DFT results

As (arsenic) in P-3m1, no. 164 by PBEsol+D3(BJ) -> DOS within ~0.2 eV of EF 0.147 states/eV per atom
(100)-oriented Sc2Se surface in Pnma, no. 62, 14.4 Å thin film by r2SCAN+D3(BJ)-ATM -> DOS within ~0.2 eV of EF 0.973 states/eV per atom
(11-20)-oriented Sn3TiSr surface in P63/mmc, no. 194, 3.5 Å thin film by vdW-DF-cx -> DOS within ~0.2 eV of EF 1.594 states/eV per atom
(110)-oriented Sc2AsSb surface in P4/mmm, no. 123, 16.9 Å thin film by DFT (r2SCAN) -> DOS within ~0.2 eV of EF 0.079 states/eV per atom
Pd2V in Immm, no. 71 by HLE17 -> DOS within ~0.2 eV of EF 0.904 states/eV per atom, average electron speed at the Fermi level 3.706 10⁵ m/s
(110)-oriented Ag4PdCa5 surface in P4/mmm, no. 123, 10.2 Å thin film by DFT (r2SCAN) -> DOS within ~0.2 eV of EF 0.548 states/eV per atom
(100)-oriented Mo6Ta surface in I4/mmm, no. 139, 4.7 Å thin film by HISS -> DOS within ~0.2 eV of EF 0.651 states/eV per atom
(100)-oriented CuBa2N2 surface in I4/mmm, no. 139, 4.0 Å thin film by HSE12s -> DOS within ~0.2 eV of EF 0.280 states/eV per atom